First-principles data

r2SCAN predicts that orthorhombic HfZr3CN2 [No. 44] (same cell size and shape as HfNb3CN2) has a resistivity at 300 K of 46.0 μΩ cm.
CHGNet 0.3.0+D3(BJ) (machine-learned potential) predicts that rhombohedral strontium bismuth oxide (SrBi2O4) [No. 166] (+4.5% uniaxial deformation along [11-20]) has an energy relative to the unstrained cell of 2.778 meV/atom and a uniaxial stress, positive in tension of 1.125 GPa.
PBEsol predicts that orthorhombic CaCo2SiGe [No. 42] has a volume of 15.1 Å³/atom.
PBEsol predicts that tetragonal Hf-Ir-Cu compound HfIr2Cu [No. 139] (same cell size and shape as TaIr2Cu) has a resistivity at 300 K of 18.2 μΩ cm.
LDA gives trigonal Mo3S4Se2 [No. 156] (same cell size and shape as Zr3S4Se2) a density of states within about 0.2 eV of the Fermi level of 1.139 states/eV per atom and a largest spin moment on one atom of 0.000 μB.
LDA predicts that triclinic GaPSSe3 [No. 1] has a formation energy of -0.31 eV/atom.
PET-OMat-S (machine-learned potential) predicts that rhombohedral Al2Se3 (dialuminum triselenide) [No. 167] (same cell size and shape as Cr2Se3) has a lowest optical phonon at the zone centre (negative if imaginary) of 105.5 cm⁻¹.
r2SCAN gives Cs2SCl6 [Fm-3m] a formation energy of -1.21 eV/atom.
PBEsol gives Ti2Ir [I4/mmm] a bulk modulus of 197 GPa.
PBEsol+DMFT gives orthorhombic calcium titanium nitride (CaTi2N3) [No. 71] a largest lasting moment of a d shell in the paramagnet of 0.087 μB, a largest instantaneous moment of a d shell of 1.384 μB and a mass enhancement of the quasiparticles of 1.134.
WC predicts that ZrNbV4 [F-43m] (on the lattice of TaNbV4) has a density of states within about 0.2 eV of the Fermi level of 1.556 states/eV per atom.
BEEF-vdW predicts that monoclinic In2Al2N3As [No. 8] has a density of states within about 0.2 eV of the Fermi level of 0.080 states/eV per atom.
WC gives hexagonal Hf2GeN [No. 194] (-2.4% equibiaxial strain in (0001)) a computed band gap of 0.00 eV.
r2SCAN+rVV10 gives rhombohedral cesium rubidium tin oxide (CsRbSn2O3) [No. 166] (at p = 3 GPa) a volume of 22.2 Å³/atom.
PBEsol gives rhombohedral Cd3Zn2S3Se2 [No. 160] a hole mass (harmonic mean over directions) of 0.250 m_e.
LDA gives SrPbCl2I2 [P-1] (remark: doubtful: it includes the strain energy of another functional's geometry) a formation energy of -1.73 eV/atom.